Simulation summary

1. monoclinic HfO2 (P21/c), vacancy of O next to interstitial H, on the O site with 3 Hf neighbours at a mean 2.08 Å, net spin 1 μB at charge 0 and 0 μB at charge -1, in a metastable form at charge -1: HISS (remark: one charge is never the lowest (negative U); such values missed their lab check) Franck–Condon relaxation energy in charge state 0 after a vertical transition from charge state -1 1.77 eV, Franck–Condon relaxation energy in charge state -1 after a vertical transition from charge state 0 1.12 eV
2. Si, B–Al complex (B(Si)–Al(Si)), spin-polarized, total moment 1 μB at charge state -1 and 0 μB at charge state -2: hybrid DFT (HSE06) (remark: the pair isn't bound at some charges; from an extrapolated curve; such values missed their lab check) Franck–Condon relaxation energy in charge state -1 after a vertical transition from charge state -2 0.12 eV, S (q = -1, from the q = -2 geometry) 3.7
3. corundum (Al2O3), oxygen divacancy (V(O)–V(O)), spin-polarized, total moment 0 μB at charge state 0 and 1 μB at charge state -1: DD-r²SCAN (remark: such values missed their lab check) Franck–Condon relaxation energy in charge state 0 after a vertical transition from charge state -1 1.35 eV, S (q = 0, from the q = -1 geometry) 28, effective phonon frequency ħΩ for charge state 0 in the 0/-1 configuration coordinate diagram 39 meV, Franck–Condon relaxation energy in charge state -1 after a vertical transition from charge state 0 1.15 eV, S (q = -1, from the q = 0 geometry) 26, effective phonon frequency ħΩ for charge state -1 in the 0/-1 configuration coordinate diagram 33 meV
4. AlN, Sb dopant on a N site, spin-polarized, total moment 1 μB at charge state +1 and 0 μB at charge state 0: DD-r²SCAN (remark: such values missed their lab check) Franck–Condon relaxation energy in charge state +1 after a vertical transition from charge state 0 0.76 eV, S (q = +1, from the q = 0 geometry) 14, effective phonon frequency ħΩ for charge state +1 in the +1/0 configuration coordinate diagram 46 meV, Franck–Condon relaxation energy in charge state 0 after a vertical transition from charge state +1 0.81 eV, S (q = 0, from the q = +1 geometry) 15, effective phonon frequency ħΩ for charge state 0 in the +1/0 configuration coordinate diagram 48 meV
5. β-Si3N4, H–O complex (H(i)–O(N)), at the N site with 3 Si neighbors (average distance 1.74 Å), spin moment 1 μB in the -1 charge state and 0 μB in the -2 charge state, with the -1 charge state in a metastable structure: DD-r²SCAN (remark: one charge is never the lowest (negative U); it has rearranged away from the named sites; the pair isn't bound at some charges; such values missed their lab check) Franck–Condon relaxation energy in charge state -1 after a vertical transition from charge state -2 1.96 eV, Franck–Condon relaxation energy in charge state -2 after a vertical transition from charge state -1 2.08 eV
6. InGaZnO4 (P2/m), vacancy–N complex (V(Zn)–N(O)), ordered cation arrangement, O site bonded to 2 Ga and 2 Zn at 1.99 Å on average, net magnetization 2 μB (q = +1), 1 μB (q = 0): DD-r²SCAN (remark: one charge is never the lowest (negative U); such values missed their lab check) Franck–Condon relaxation energy in charge state +1 after a vertical transition from charge state 0 1.46 eV, S (q = +1, from the q = 0 geometry) 40, effective phonon frequency ħΩ for charge state +1 in the +1/0 configuration coordinate diagram 33 meV, Franck–Condon relaxation energy in charge state 0 after a vertical transition from charge state +1 1.52 eV, S (q = 0, from the q = +1 geometry) 39, effective phonon frequency ħΩ for charge state 0 in the +1/0 configuration coordinate diagram 36 meV
7. 4H-SiC (P63mc), vacancy–Ge complex (V(Si)–Ge(Si)), both defect sites at hexagonal (h) Si positions, net magnetization 3 μB in charge state -1 and 2 μB in charge state -2, with charge state -2 in a metastable structure: DFT (r2SCAN) (remark: the spin is unsure; the pair isn't bound at some charges; such values missed their lab check) Franck–Condon relaxation energy in charge state -1 after a vertical transition from charge state -2 0.31 eV, S (q = -1, from the q = -2 geometry) 4.6, effective phonon frequency ħΩ for charge state -1 in the -1/-2 configuration coordinate diagram 59 meV, Franck–Condon relaxation energy in charge state -2 after a vertical transition from charge state -1 0.30 eV, S (q = -2, from the q = -1 geometry) 4.2, effective phonon frequency ħΩ for charge state -2 in the -1/-2 configuration coordinate diagram 61 meV
8. beta-Ga2O3 (C2/m), Na dopant on a Ga site, 6-coordinate Ga site, mean Ga–O bond length 2.00 Å, spin-only moments 1 μB (charge +1) and 0 μB (charge 0): DD-r²SCAN (remark: such values missed their lab check) Franck–Condon relaxation energy in charge state +1 after a vertical transition from charge state 0 1.29 eV, S (q = +1, from the q = 0 geometry) 36, effective phonon frequency ħΩ for charge state +1 in the +1/0 configuration coordinate diagram 31 meV, Franck–Condon relaxation energy in charge state 0 after a vertical transition from charge state +1 1.44 eV, S (q = 0, from the q = +1 geometry) 35, effective phonon frequency ħΩ for charge state 0 in the +1/0 configuration coordinate diagram 36 meV